DFT results

TPSS predicts that Ir₃Pd₂Cu in P3̄m1, trigonal (at 3 GPa) has a density of states within about 0.2 eV of the Fermi level of 1.332 states/eV per atom.

BEEF-vdW gives Sr₂CoB₂O₆ in C2/m, monoclinic (+3% biaxial strain in the (001) plane) a magnetic moment of 0.3 μB per atom.

mTASK gives Pb₃SnSeTe₃ in R3m, rhombohedral a computed smallest direct gap of 1.183 eV.

PBE0 predicts that Na₆AsPS₈ in Pm, monoclinic (-2% uniaxial strain along [001]) has a computed band gap of 4.2 eV.